Calculated properties

Crystal & Space group & Method & RPA formation energy of the compound per Zn atom [eV] \\
\hline
hexagonal ScZn$_{3}$ & No. 194 & derived from the RPA on formation and cohesion (on PBEsol's orbitals) & -0.42 \\